- NbNi₄ (Imma, No. 74), (001) surface plane, 12.2 Å thick: HSE12 vacuum work function 4.40 eV
- Bi₂RuSc₆ (P-62m, No. 189): DFT-HSE06 DOS within ~0.4 eV of EF 0.714 states/eV per atom
- CaO₇Ti₂Zr (C2, No. 5), substitutional P on the O site (site 3 of 4), 1/21 substitution: DFT-PBEsol substitutional energy 6.18 eV
- Mn₂O₇Ta₂ (C2/m, No. 12): MACE-MPA-0 (machine-learned potential) (remark: not the ground state) atomic volume 15.0 A^3/atom
- Ca₂MgSe₃ (Immm, No. 71): DFT-PBEsol calculated direct gap Eg,dir 2.457 eV
- Zr4Ti7VMo4 (I4/mmm), middle pair: DFT-HSE06 DOS within ~0.4 eV of EF 1.021 states/eV per atom
- BaGe₄Pd₆ (P-6m2, No. 187), neutral Ge-site vacancy (9-fold site), relative to the pure elements, supercell of 33 atoms: DFT-HSE06 (remark: doubtful: it includes the strain energy of another functional's geometry) defect formation enthalpy ΔHf 1.96 eV
- Ge₂PtTi₆ (P-62m, No. 189): PET-OMat-S (machine-learned potential) incompressibility 136 GPa
- Li₃O₄Ru (P2/c, No. 13), neutral Li-site vacancy (site 1 of 3), cell size N_atoms = 32: PBEsol+DMFT largest local d moment surviving at long times in the paramagnet 2.299 μB, max. d-shell μ_inst 2.624 μB
- Ga₃N₅Sr₃ (P-1, No. 2), neutral Ga-site vacancy (site 1 of 3), cell size N_atoms = 44: HSE12 calculated widest band gap in the vicinity of the Fermi level 1.383 eV, calculated E_LUMO − E_HOMO 1.383 eV, net spin magnetic moment per cell 3 μB, maximum local spin moment 0.740 μB
- OPoSr₂ (P4/nmm, No. 129): DFT-r2SCAN E_form -2.38 eV/atom
- AuRuTa (I4mm, No. 107): DFT-PBEsol E_form -0.19 eV/atom
- Au₁₂InSb₃ (Fmm2, No. 42): DFT-PBEsol atomic volume 18.6 A^3/atom
- CaF₆Sn (Fm-3m, No. 225), (001) surface plane, 4.2 Å thick: PET-OMat-S (machine-learned potential) γ_surf 0.33 J m⁻²
- NiAu4Zn3 (P4/mmm): r2SCAN+SOC DOS within ~0.4 eV of EF 0.411 states/eV per atom
- Ag2SnSe3 (Fdd2), (010) surface, 12.8 Å film: DFT-HSE06 EA 4.72 eV
- NiV₃ (Pm-3n, No. 223): DFT-r2SCAN unit-cell parameter a 4.635 Å [experimental value: a = 4.708 Å (A15)]
- Au₂BiInSn (C2/m, No. 12): DFT-HSE06 calculated band gap Eg 0.00 eV
- ordered PtS₀.₈SeTe₀.₂ (P3m1, No. 156): DFT (LDA) calculated E_LUMO − E_HOMO 0.000 eV
- ordered CuIn₀.₅Ga₀.₅SeTe (C2, No. 5), (100) surface plane, 11.8 Å thick: DFT-HSE06 IP 5.24 eV
- cubic calcium metasilicate perovskite (Pm-3m, No. 221), substitutional vanadium on the Si site, 1/8 substitution: DFT-HSE06 calculated E_LUMO − E_HOMO 2.822 eV, net spin magnetic moment per cell 1 μB, maximum local spin moment 0.936 μB
- CoIrSc₂ (P4/mmm, No. 123), neutral H in an interstitial position, relative to the pure elements, supercell of 32 atoms: DFT-r2SCAN defect formation enthalpy ΔHf -0.82 eV
- PdS₆Ta₂ (C2/m, No. 12), substitutional W on the Ta site, 1/6 substitution: r2SCAN+D3(BJ) DOS within ~0.4 eV of EF 0.156 states/eV per atom
- Ga₂LaPd₂ (P4/nmm, No. 129), (100) surface plane, 6.6 Å thick: DFT-r2SCAN calculated band gap Eg 0.00 eV